Sr3CaPd4P4 (Pmm2, #25); r2SCAN meta-GGA (remark: doubtful: the cell and its end members may not have kept one structure); E_mix (ref. CaPdP and SrPdP, both Pmc21) 8.874 meV per atom